cubic TiNi₄GeO₈ (F4̄3m) by r2SCAN+U -> density 5.62 g/cm³, energy above competing phases 2 meV/atom
strontianite (SrCO3) (Pnma) by r2SCAN+rVV10 -> density 3.87 g/cm³, energy above competing phases -464 meV/atom, cohesive energy 6.13 eV/atom [experiment: density = 3.785 g/cm³ (strontianite, 299 K, X-ray cell volume)]
trigonal TaTi₅C₃ (P3̄m1) by r2SCAN -> density 6.29 g/cm³, energy above competing phases 37 meV/atom, cohesive energy 6.74 eV/atom, states at Fermi level 0.48 per eV per atom
orthorhombic Bi₄Pd₄Ba₃ (Immm) by r2SCAN+rVV10 -> density 8.74 g/cm³, energy above competing phases 13 meV/atom, cohesive energy 3.92 eV/atom, states at Fermi level 0.44 per eV per atom
CuHg2InSe4 (Cm) by r2SCAN -> density 6.90 g/cm³, energy above competing phases 24 meV/atom, cohesive energy 2.55 eV/atom
triclinic VBiSrO₅ (P1̄) by r2SCAN+rVV10 -> density 5.78 g/cm³, energy above competing phases -13 meV/atom, cohesive energy 5.52 eV/atom
tetragonal GaIn₃Sb₄ (I4̄2m) by r2SCAN+rVV10 -> density 5.67 g/cm³, energy above competing phases 5 meV/atom, cohesive energy 2.97 eV/atom
orthorhombic InZn₂PN₄ (Pmn2₁) by r2SCAN -> density 6.00 g/cm³, energy above competing phases -23 meV/atom, cohesive energy 3.94 eV/atom
monoclinic W₁₈Si₃₆C (Pm), no spin by r2SCAN -> density 9.80 g/cm³, cohesive energy 6.02 eV/atom, states at Fermi level 0.079 per eV per atom
Sc3MoO6 (R-3) by r2SCAN+U -> density 4.50 g/cm³, energy above competing phases 18 meV/atom
Ca3CoScO6 (R-3c) by r2SCAN -> density 4.20 g/cm³, energy above competing phases -13 meV/atom, cohesive energy 5.89 eV/atom
orthorhombic InSmS₃ (Pnma) by r2SCAN+rVV10 -> density 5.75 g/cm³, energy above competing phases 58 meV/atom [experiment: InSmS3 (orthorhombic, Pbam): density = 5.08 g/cm³ (directly measured density)]
tetragonal IrThSi₃ (I4mm) by r2SCAN -> density 9.54 g/cm³, energy above competing phases -14 meV/atom, cohesive energy 6.26 eV/atom, states at Fermi level 0.35 per eV per atom
Ca3Pd4Si4N3 (I4/mmm) by r2SCAN -> density 5.24 g/cm³, energy above competing phases 93 meV/atom, cohesive energy 4.98 eV/atom, states at Fermi level 0.24 per eV per atom
monoclinic V₁₅Zn₂₄SbO₆₄ (Cm) by r2SCAN -> density 4.99 g/cm³, energy above competing phases 12 meV/atom, cohesive energy 4.89 eV/atom
ErAgSe2 (P212121) by r2SCAN+rVV10 -> density 7.54 g/cm³, energy above competing phases 11 meV/atom [experiment: density = 7.32 g/cm³ (directly measured, not X-ray density)]
SrGaGe (P63/mmc) by r2SCAN -> density 5.12 g/cm³, energy above competing phases -11 meV/atom, cohesive energy 3.47 eV/atom, states at Fermi level 0.34 per eV per atom
Nb4Zn2C (Fd-3m) by r2SCAN -> density 8.17 g/cm³, energy above competing phases 74 meV/atom, cohesive energy 5.47 eV/atom, states at Fermi level 0.55 per eV per atom
orthorhombic Cd₃PdRb (Imma) by r2SCAN -> density 6.09 g/cm³, energy above competing phases 33 meV/atom, cohesive energy 1.81 eV/atom, states at Fermi level 0.42 per eV per atom
BaMgNi (P21/m) by r2SCAN+rVV10 -> density 4.10 g/cm³, energy above competing phases 63 meV/atom, cohesive energy 3.02 eV/atom, states at Fermi level 0.53 per eV per atom
cubic MoCaBa₂O₆ (Fm3̄m) by r2SCAN+rVV10 -> density 5.76 g/cm³, energy above competing phases -49 meV/atom, cohesive energy 5.99 eV/atom
triclinic Ta₈Ti₇LaC₁₆ (P1̄) by r2SCAN -> density 9.78 g/cm³, energy above competing phases 142 meV/atom, cohesive energy 7.66 eV/atom, states at Fermi level 0.30 per eV per atom
orthorhombic Ti₂CaBaO₆ (Amm2) by r2SCAN+rVV10 -> density 5.06 g/cm³, energy above competing phases 35 meV/atom, cohesive energy 6.60 eV/atom
tetragonal Cu₂TlTe₂ (I4/mmm) by r2SCAN+rVV10 -> density 8.03 g/cm³, energy above competing phases -26 meV/atom, cohesive energy 3.31 eV/atom, states at Fermi level 0.33 per eV per atom